First-principles data

According to r2SCAN+rVV10 with HSE06 band edges, a film of CoCr₂O₄(111) on WSe₂(0001) has a ΔE_v (CoCr₂O₄ relative to WSe₂) of -1.07 eV and a ΔE_c (CoCr₂O₄ relative to WSe₂) of 1.37 eV.

According to r2SCAN+rVV10 with HSE06 band edges, Fm-3m Xe(111) on P-3m1 BaMg2Bi2(0001) has a ΔE_v (Xe relative to BaMg₂Bi₂) of -4.66 eV and a ΔE_c (Xe relative to BaMg₂Bi₂) of 1.74 eV.

At the r2SCAN+rVV10 with HSE06 band edges level, a film of CsICl₂(01-12) on GaAs(110) shows a ΔE_v (CsICl₂ relative to GaAs) of -0.966 eV and a ΔE_c (CsICl₂ relative to GaAs) of 0.935 eV.

At the r2SCAN+rVV10 with HSE06 band edges level, a film of NaInSe₂(10-14) on GaAs(100), coincidence cell 2 shows a ΔE_v (NaInSe₂ relative to GaAs) of -1.40 eV and a ΔE_c (NaInSe₂ relative to GaAs) of -0.921 eV.

According to r2SCAN+rVV10 with HSE06 band edges, a film of PrSF(001) on OsP₂(101) (remark: 4f levels left out) has a ΔE_v (PrSF relative to OsP₂) of -1.69 eV and a ΔE_c (PrSF relative to OsP₂) of -0.992 eV.

At the r2SCAN+rVV10 with HSE06 band edges level, a film of RbErS₂(0001) on Ta₃N₅(001) (remark: 4f levels left out) shows a ΔE_v (RbErS₂ relative to Ta₃N₅) of 1.89 eV and a ΔE_c (RbErS₂ relative to Ta₃N₅) of 2.82 eV.

At the r2SCAN+rVV10 with HSE06 band edges level, I4/mmm Bi2O2Se(103) on P-3m1 Ge2Sb2Te5(0001) shows a ΔE_v (Bi₂O₂Se relative to Ge₂Sb₂Te₅) of -0.806 eV and a ΔE_c (Bi₂O₂Se relative to Ge₂Sb₂Te₅) of -0.190 eV.

At the r2SCAN+rVV10 with HSE06 band edges level, F-43m CdTe(110) on Fm-3m MgO(100), fit 2 shows a ΔE_v (CdTe relative to MgO) of 1.13 eV and a ΔE_c (CdTe relative to MgO) of -4.27 eV.

At the r2SCAN+rVV10 with HSE06 band edges level, a film of AlInP₂(112) [zincblende (110)] on SnSe₂(0001) shows a ΔE_v (AlInP₂ relative to SnSe₂) of 0.0633 eV and a ΔE_c (AlInP₂ relative to SnSe₂) of 0.982 eV.

According to r2SCAN+rVV10 with HSE06 band edges, a film of LiNbO₂(0001) on TiO₂(101) (I4₁/amd) has a ΔE_v (LiNbO₂ relative to TiO₂) of 3.26 eV and a ΔE_c (LiNbO₂ relative to TiO₂) of 2.02 eV.

At the r2SCAN+rVV10 with HSE06 band edges level, a film of Sc₂O₃(110) on SrTe(100), coincidence cell 2 shows a ΔE_v (Sc₂O₃ relative to SrTe) of -2.76 eV and a ΔE_c (Sc₂O₃ relative to SrTe) of 0.725 eV.

At the r2SCAN+rVV10 with HSE06 band edges level, a film of HfS₃(001) on Bi₂MgO₆(110) shows a ΔE_v (HfS₃ relative to Bi₂MgO₆) of 0.275 eV and a ΔE_c (HfS₃ relative to Bi₂MgO₆) of 1.14 eV.